{"formula": "ZnScAlS4", "sg": "Imma, orthorhombic", "case": "T = 300 K", "xc": "r2SCAN meta-GGA", "median phonon mean free path for heat conduction [nm]": 110, "median phonon group velocity (heat-carrying modes) [km/s]": 3.5, "median lifetime of the phonons responsible for heat conduction [ps]": 29}
{"formula": "zinc blende BePo", "case": "T = 600 K", "xc": "r2SCAN meta-GGA", "median phonon mean free path for heat conduction [nm]": 61, "median phonon group velocity (heat-carrying modes) [km/s]": 1.8, "median lifetime of the phonons responsible for heat conduction [ps]": 35}
{"formula": "Cd2GeP4", "sg": "Pnma, orthorhombic", "case": "T = 600 K", "xc": "r2SCAN meta-GGA", "median phonon mean free path for heat conduction [nm]": 42, "median phonon group velocity (heat-carrying modes) [km/s]": 2.2, "median lifetime of the phonons responsible for heat conduction [ps]": 21}
{"formula": "ZnMnIn4S8", "sg": "Cm, monoclinic", "case": "T = 600 K", "xc": "r2SCAN+rVV10", "median phonon mean free path for heat conduction [nm]": 21, "median phonon group velocity (heat-carrying modes) [km/s]": 2.1, "median lifetime of the phonons responsible for heat conduction [ps]": 9.4}
{"formula": "MgCr4Se8", "sg": "F-43m, cubic", "case": "T = 600 K", "xc": "r2SCAN meta-GGA", "median phonon mean free path for heat conduction [nm]": 28, "median phonon group velocity (heat-carrying modes) [km/s]": 1.8, "median lifetime of the phonons responsible for heat conduction [ps]": 13}
{"formula": "MnGaSe3", "sg": "Cmc21, orthorhombic", "case": "T = 300 K", "xc": "r2SCAN+rVV10", "median phonon mean free path for heat conduction [nm]": 23, "median phonon group velocity (heat-carrying modes) [km/s]": 1.7, "median lifetime of the phonons responsible for heat conduction [ps]": 14}
{"formula": "Mg2ZnO3", "sg": "P-3m1, trigonal", "case": "T = 300 K", "xc": "r2SCAN meta-GGA", "median phonon mean free path for heat conduction [nm]": 13, "median phonon group velocity (heat-carrying modes) [km/s]": 4.4, "median lifetime of the phonons responsible for heat conduction [ps]": 3.9}
{"formula": "Ca6Te5", "sg": "C2/m, monoclinic", "case": "T = 600 K", "xc": "r2SCAN+rVV10", "median phonon mean free path for heat conduction [nm]": 24, "median phonon group velocity (heat-carrying modes) [km/s]": 2.0, "median lifetime of the phonons responsible for heat conduction [ps]": 10}
{"formula": "SrMg3TiN4", "sg": "Cm", "case": "at 600 K", "xc": "r2SCAN meta-GGA", "median phonon mean free path for heat conduction [nm]": 6.5, "median phonon group velocity (heat-carrying modes) [km/s]": 3.2, "median lifetime of the phonons responsible for heat conduction [ps]": 2.4}
{"formula": "spinel ZnSc2Se4", "case": "T = 600 K", "xc": "r2SCAN meta-GGA", "median phonon mean free path for heat conduction [nm]": 39, "median phonon group velocity (heat-carrying modes) [km/s]": 2.3, "median lifetime of the phonons responsible for heat conduction [ps]": 15}
{"formula": "YIn3Se4", "sg": "R-3m, rhombohedral", "case": "T = 300 K", "xc": "r2SCAN+rVV10", "median phonon mean free path for heat conduction [nm]": 2.7, "median phonon group velocity (heat-carrying modes) [km/s]": 1.6, "median lifetime of the phonons responsible for heat conduction [ps]": 1.7}
{"formula": "AgZnNi2F8", "sg": "C2/m, monoclinic", "case": "T = 300 K", "xc": "r2SCAN+U", "median phonon mean free path for heat conduction [nm]": 10, "median phonon group velocity (heat-carrying modes) [km/s]": 2.4, "median lifetime of the phonons responsible for heat conduction [ps]": 3.8}
{"formula": "SrSc2F8", "sg": "C2/m, monoclinic", "case": "T = 300 K", "xc": "r2SCAN meta-GGA", "median phonon mean free path for heat conduction [nm]": 4.3, "median phonon group velocity (heat-carrying modes) [km/s]": 2.8, "median lifetime of the phonons responsible for heat conduction [ps]": 1.6}
{"formula": "Ba2P7I", "sg": "P21/m, monoclinic", "case": "T = 600 K", "xc": "r2SCAN+rVV10", "median phonon mean free path for heat conduction [nm]": 9.8, "median phonon group velocity (heat-carrying modes) [km/s]": 1.9, "median lifetime of the phonons responsible for heat conduction [ps]": 4.9}
{"formula": "Gd5As2O10I", "sg": "C2/m, monoclinic", "case": "T = 300 K", "xc": "r2SCAN meta-GGA", "median phonon mean free path for heat conduction [nm]": 14, "median phonon group velocity (heat-carrying modes) [km/s]": 2.3, "median lifetime of the phonons responsible for heat conduction [ps]": 6.0}
{"formula": "BaNi2Sn2O7", "sg": "I4/mmm, tetragonal", "case": "T = 300 K", "xc": "r2SCAN+U", "median phonon mean free path for heat conduction [nm]": 16, "median phonon group velocity (heat-carrying modes) [km/s]": 2.9, "median lifetime of the phonons responsible for heat conduction [ps]": 6.8}